Computed values

MACE-MPA-0 (machine-learned potential) gives orthorhombic Rb2AgBr3Cl [Amm2, #38] a shear modulus (VRH average) of 5.33 GPa, a VRH-averaged elastic modulus E of 13.16 GPa, a Poisson's ratio (Voigt–Reuss–Hill average) of 0.234, a polycrystalline longitudinal elastic wave velocity v_l of 2.163 km s⁻¹, a polycrystalline transverse sound velocity of 1.275 km s⁻¹ and a θ_D from elastic constants of 123.0 K.
DFT-PBEsol predicts that monoclinic La5Nb2O12 [C2/m, #12] has a lowest optical-branch frequency at the BZ center (negative for an imaginary mode) of 85.95 cm^-1.
DFT-HSE06 predicts that monoclinic Ag2LuGaSe2Te2 [C2, #5] has a lowest optical-branch frequency at the BZ center (negative for an imaginary mode) of 25.66 cm^-1.
vdW-DF3-opt1 gives Ba2CaScSb2 [P-4m2] a mixing energy relative to BaCaSb and BaScSb in the P4/nmm structure of 46.87 meV/atom.
PBEsol+DMFT predicts that tetragonal TaRu2Sb [P4/mmm, #123] has a maximum dynamically screened moment of a d shell in the paramagnetic state of 0.101 Bohr magnetons, a largest instantaneous d-electron local moment of 1.482 Bohr magnetons and a mass enhancement factor of 1.093.
DFT-PBEsol predicts that cubic Na4AuCl3 [Pm-3m, #221] has a static ε_r of 7.5.
DFT-r2SCAN gives hexagonal MgLuZn [P-62m, #189] a near-Fermi-level density of states (DOS, window half-width ≈ 0.2 eV) of 0.594 states/eV per atom.
PBEsol+D3 gives trigonal In4P3As [P3m1, #156] a volume per atom of 26.0 Å³/atom.
DFT-r2SCAN gives cubic HfAuMg2 [F-43m, #216] a lowest optical-branch frequency at the BZ center (negative for an imaginary mode) of 87.11 cm^-1.
PET-OMAD-S (machine-learned potential) gives Re7Os [P-6m2] a shear modulus (VRH average) of 139.9 GPa, a VRH-averaged elastic modulus E of 368.8 GPa, a maximum zone-centre vibrational frequency of the computational cell of 189.4 cm^-1, an enthalpy of mixing ΔH_mix with respect to pure P63/mmc rhenium and P63/mmc osmium of -17.49 meV/atom, a Poisson's ratio (Voigt–Reuss–Hill average) of 0.318 and a polycrystalline longitudinal elastic wave velocity v_l of 4.943 km s⁻¹.
MN15-L predicts that tetragonal silver aluminum telluride [P-4m2, #115] has a hole conductivity effective mass (directional harmonic mean) of 0.318 m_e.
AM05 gives Mg2CdZnSeS3 [Pm] a hole conductivity effective mass (directional harmonic mean) of 0.504 m_e and a mixing energy relative to Mg2CdZnSe4 and Mg2CdZnS4 in the Amm2 structure of 6.884 meV/atom.